First-principles data

Crystal, Symmetry, Theory, Result
Mg5Ag3In, P6_3/mcm, r²SCAN, "perceptual lightness L* 93; a* (CIELAB colour) 1; color parameter b* 1; CIE 1976 a,b chroma 1"
RhAg2Zn3, Cmmm, r²SCAN, average volume per atom 14.8 Å3/atom
Ba6Sb2PS, P2_1/c, r²SCAN+rVV10, DOS at the Fermi level (SOC included) 0.36 per eV per atom
LaH2I, R-3m, r²SCAN+rVV10 shifted to the HSE06 gap, "direct optical absorption onset E_onset at 1 μm⁻¹ 3.42 eV; computed optical absorption onset relative to Eg 0.41 eV; direct optical absorption onset E_onset at 10 μm⁻¹ 3.55 eV; direct-transition absorption coefficient α(589 nm) 0.00 per μm; ideal solar cell efficiency η (thickness L = 0.5 μm, direct absorption) 1.3 %"
Ga3O3(AsO4), R3m, r²SCAN, per-atom electron population of the occupied Ga(4s) states 0.5; band center ε_4s − E_VBM of occupied Ga states -5.50 eV; per-atom electron population of the occupied Ga(4p) states 0.7; band center ε_4p − E_VBM of occupied Ga states -3.33 eV; per-atom electron population of the occupied As(4s) states 0.5; band center ε_4s − E_VBM of occupied As states -8.77 eV
HfTi2NbN4, P2/m, r²SCAN, mean Bader effective charge QB of Hf 2.10 e; mean Bader effective charge QB of Ti 1.83 e; mean Bader effective charge QB of Nb 1.74 e; mean Bader effective charge QB of N -1.87 e
CsYGe2Cl8, P-1, r²SCAN+rVV10, per-atom electron population of the occupied Cl(3p) states 5.4; band center ε_3p − E_VBM of occupied Cl states -1.95 eV
Rb2UO2Cl4, C2/m, r²SCAN+rVV10, average volume per atom 25.7 Å3/atom